Formula; System; Theory; Remark; Result
Ca-substituted polar orthorhombic Hf0.5Zr0.5O2 with Ca on 9.38% of cation sites and 4.69% of the O sites vacant to compensate it; zero external stress, random alloy modelled by one Zr15Hf14Ca3O61 SQS; HSE06 on r²SCAN+rVV10 geometries; "not checked against measurements; a more distorted form of the stress-free polar phase is lower"; theoretical band gap (counting any defect levels) 5.2 eV
the 180° domain wall on (010) in polar orthorhombic (Pca21) HfO2; with the tetragonal pattern kept and the polar layers in register, strained across the polar axis by 0% along a and -3% along b; HSE06 on r²SCAN+rVV10 geometries; not checked against measurements; "theoretical band gap (of a single domain, on the supercell's k-mesh) 6.1 eV; theoretical band gap (with the walls, on the supercell's k-mesh) 6.0 eV; valence band edge relative to a single domain's 0.13 eV; conduction band edge relative to a single domain's 0.04 eV"